First-principles data

At the GGA-PBEsol level, tetragonal SnScLa (I4/mmm) shows a ρ of 5.896 g/cc, a mean nearest-neighbour distance of 3.135 Å, a lattice parameter along the a axis of 4.527 Å, a unit-cell edge length c of 16.63 Å and a Sn-site bond length averaged over the 9 nearest neighbours of 3.202 Å. At the r²SCAN level, Mg2Hg3O5 (Imm2) shows a ρ of 8.251 g/cc, a mean nearest-neighbour distance of 2.029 Å, a lattice parameter along the a axis of 3.386 Å, a lattice parameter b of 18.24 Å, a unit-cell edge length c of 4.760 Å and a Hg-site bond length averaged over the 4 nearest neighbours of 2.287 Å.